DFT results

We ran HSE06 ΔSCF on r2SCAN geometries on an O atom (neighbours Ga at 1.90 Å (which has 4 O), Ga at 1.99 Å (5 O), In at 2.14 Å (6 O), In at 2.60 Å (5 O); 2.51 Å from the defect) at an O vacancy (charge 0; the missing O was bonded to 1 In and 2 Ga; nearest metals Ga at 1.3 Å, In at 1.9 Å, Ga at 2.0 Å, Zn at 3.3 Å and Ga at 3.4 Å) in amorphous 1:4:1 indium-gallium-zinc oxide (remark: not checked against measurements; a learned potential made the glass) and found that its oxygen 1s core-level binding energy minus its mean value in the film without defects is -0.04 eV.